DFT-PBEsol run on Mg2TiGeO6 (R3) finished: calculated E_gap = 3.25 eV
DFT (r2SCAN) run on hübnerite (manganese tungstate), (001)-oriented surface, 10.0-Å-thick slab finished: calculated E_gap = 1.50 eV